| formula | symmetry | case | method | remark | result |
|---|---|---|---|---|---|
| hexagonal VSi2 | P6_222, No. 180 | V_Si–C complex, carbon with 5 Si and 5 V in its coordination shell | r2SCAN+rVV10 on rescaled r2SCAN geometries | not checked against measurements | binding energy of interstitial carbon to the vacancy excluding ZPE (positive for attraction) 1.84 eV; C–vacancy binding energy (relative to interstitial C, positive for attraction, with r2SCAN ZPE correction) 1.90 eV |
| Sn(OH)F2-OSn(OH)3 in water | - | before reaction begins at the bond denoted by the dash | ωB97M-V/SMD//B3LYP-D4 | - | Sn(central)–O(leaving) Wiberg index 0.75; IAO partial charge of the central Sn 2.15 e; IAO charge q(O) of the leaving atom -1.01 e; orbital energy of the HOMO -11.677 eV; E(LUMO) (may correspond to a diffuse state) -0.953 eV |
| reaction of HF with SiF3–OSiH3 (model compound for SiO2) that cleaves the Si–O linkage in aqueous solution | - | with 2 extra explicit water molecules and 1 M etchant, via an associative route | DLPNO-CCSD(T)/CBS//B3LYP-D4 plus ωB97M-V/SMD solvation | this method missed its lab check | activation free energy at 25 °C (largest rise from the reactants or any earlier minimum) 58.5 kJ/mol; decadic logarithm of the Eyring–Polanyi rate per bond in s⁻¹ at 25 °C with etchant at 1 mol dm⁻³ 2.5 |
| monoclinic ZrO2 | P2_1/c, No. 14 | technetium atom occupying a zirconium lattice site, μ_tot(q = +1) = 2 μB, μ_tot(q = 0) = 3 μB | HISS | the host also self-traps holes; such values missed their lab check | vertical emission energy for radiative capture of a hole by the defect in charge state 0 0.75 eV; optical ionization energy (vertical) for hole detrapping from charge +1 3.87 eV |
| second saddle point along the path for aqueous-phase Si–N cleavage by OH⁻ in a SiF3–NHSi(NH2)3 cluster representing silicon nitride | - | 3 further explicit waters, etchant at 1 mol/L, associative path; at this point: H transfer | B3LYP-D4/C-PCM | - | Si-N bond distance (bond to the leaving group) 1.895 Å; imaginary frequency magnitude 928 cm^-1 |
| clean copper (100) surface | - | ordered monolayer of the thiol C11H22S (R-SH → RS* + ½ H2, R = undec-10-enyl), grafting density 5.26 molecules/nm², 2 per simulation cell | rev-vdW-DF2 | not checked against measurements; without the metal adatoms that real thiolates bind | SAM formation energy per molecule vs the unfunctionalized surface and gas-phase precursor (negative if exothermic) -2.23 eV; reaction energy per unit area relative to the uncoated surface and gas-phase molecules (negative = favorable) -11.8 eV/nm² |
| pristine (001) facet of m-HfO2 | - | Cl atom (bonded to Zr) of intact adsorbed ZrCl4, surface coverage 0.95 nm⁻² | r2SCAN ΔSCF on r2SCAN+rVV10 geometries | not checked against measurements; the surface is metastable, as it has a lower form; partly dissociated, with a bond stretched by over 18%; a bond of the surface opens | chemical shift ΔE_b of the chlorine 2p3/2 binding energy relative to chlorine bonded to zirconium in ZrCl4 vapour -2.30 eV; Cl 2p3/2 binding-energy shift excluding final-state relaxation, relative to Cl bound to Zr in gaseous ZrCl4 -1.24 eV; final-state contribution to the Cl 2p3/2 core-level shift relative to Cl bonded to Zr in gas-phase ZrCl4 -1.06 eV |
| adsorbed CH3CH2I on Ir(111) with preadsorbed PF3 at 2.9 per nm² | - | in-plane cell area 1.03 nm² | optB88-vdW//rev-vdW-DF2 | the same calculation in rev-vdW-DF2 missed its lab check on clean surfaces | adsorbate binding energy (negative = attractive) -1.34 eV; weakening of adsorption relative to the clean surface (positive if weaker) -0.21 eV |
| initially bare monoclinic WO3(001), after adsorbing 3.7 HF per nm² | - | reaction HF(g) → HF(surface, split or whole), 1.08 nm² cell | r2SCAN+rVV10 | not checked against measurements | avg. reaction energy, zero to current coverage -1.07 eV; avg. reaction energy, initial coverage 2.8 nm⁻², final coverage as stated -1.13 eV |
| H_i defect in amorphous Ga-Sn oxide, cation ratio Ga:Sn = 1:1 | - | site average | HSE06 (relaxed in HSE06) | a learned potential made the glass; not checked against measurements; only 5 of 12 sites gave a value | lowest elementary-step barrier for H leaving a metal to become a hydroxyl, charge -1 0.61 eV |
| S substituting for Co at the Σ3 (112)[1-10] symmetric tilt grain boundary in fluorite CoSi2 | - | substituting on the most compressed Co site, one solute atom per 1.04 nm² | DFT-r2SCAN | not checked against measurements | segregation energy relative to a substitutional site in bulk CoSi2 (negative = favorable segregation) 0.75 eV |
| the aqueous cleavage of the Si-N bond of Si(NH2)2-NH in the ring Si(NH2)2NH(SiH2NH)3 (a cluster model of silicon nitride) by F⁻ | - | 3 further explicit waters, etchant at 1 mol/L, associative path | ωB97M-V/C-PCM//B3LYP-D4 | this method missed its lab check; the change with temperature is unreliable; ωB97M-V's Si-N barriers are far below those from measured etch rates | decadic logarithm of the Eyring–Polanyi rate per bond in s⁻¹ at 80 °C with etchant at 1 mol dm⁻³ -1.8 |
| H-terminated Ge(110) (one H per surface Ge atom) | - | recoil ejection of H from the surface, 1.36 nm² slab at 0 K, outermost H with 1 bond to substrate Ge, launched at 3.397 eV along the outward normal, single run | r2SCAN molecular dynamics | - | rise in potential energy 2.21 fs into the simulation 0.88 eV; rise in potential energy 4.99 fs into the simulation 2.06 eV; rise in potential energy 8.91 fs into the simulation 2.69 eV; rise in potential energy 14.12 fs into the simulation 2.95 eV |
| pristine Rh(111) surface | - | etch step CF4(g) → CF3 (on 1 Rh) + F (on 3 Rh) (CF4 breaking its C-F bond), surface area of 0.99 nm² per cell | r2SCAN+rVV10 | not checked against measurements; r2SCAN+rVV10's magnetism here may be an artefact | E_a from the adsorbed state 2.03 eV; E_TS − E_separated reactants 1.76 eV; reverse activation energy 2.33 eV; overall activation energy, taken as the largest climb from any state to a later one 2.03 eV |
| step Ni(CH3)Cl* + H* → NiCl* + CH4* on Ni2Al3(10-11) with Al termination | - | - | r2SCAN+rVV10//rev-vdW-DF2 | this method puts whole depositions too far uphill | reaction energy for separately adsorbed reactants and products 0.25 eV |
| SiHF* → SiF* + H* on Si-terminated ZrSi2(021) (c < a < b) | - | - | harmonic transition-state theory on r2SCAN+rVV10//rev-vdW-DF2 | the same calculation in rev-vdW-DF2 missed its lab check on barriers; the barrier may be too low, as DFT didn't follow the whole path | log10(k_1/s⁻¹), forward step, T = 200 °C 11.5; log10(k_1/s⁻¹), forward step, T = 300 °C 11.7; log10(k_1/s⁻¹), forward step, T = 400 °C 11.9; lg(k_rev/s⁻¹) at 300 °C, site-normalised, unit coverages 6.0 |